First-principles data

Task: estimate the PBE+U result for Mn2BaO4 (Cmcm).
Answer: volume 14.8 Å^3/atom

Task: estimate the SCAN result for ordered Cu2Sb0.25As0.75 (Amm2).
Answer: theoretical energy band gap 0.00 eV

Task: estimate the PBEsol result for InGa2Sb3As2P4 (P1).
Answer: DOS within ~0.4 eV of EF 0.189 states/eV per atom

Task: estimate the r2SCAN result for K2WO4 (C2/m).
Answer: effective mass of electrons 0.59 m0